Calculated properties

Formula  Case  Functional  Remark  Initial-state Zn 1s core-level binding energy shift relative to the Zn average in the defect-free film [eV]  Initial-state contribution to the Zn 1s binding energy shift, referenced to the same atom with no defect present [eV]
amorphous InGaZnO4 (cooled at 270 K/ps)  Zn atom (neighbours O at 1.96, 2.10, 2.17 and 2.19 Å; H at 1.65 Å; nearest metal Ga at 2.84 Å; 1.65 Å from the defect) at interstitial H (charge -1; as H on metal; nearest metals Zn at 1.6 Å, In at 1.9 Å, Zn at 2.9 Å, In at 3.1 Å and Ga at 3.2 Å)  r2SCAN  not checked against measurements; a learned potential made the glass; usually not the lowest form at this charge; without the cell's charged background, about 0.2 eV higher per unit of positive charge; with the core hole its sign may differ  0.51  0.11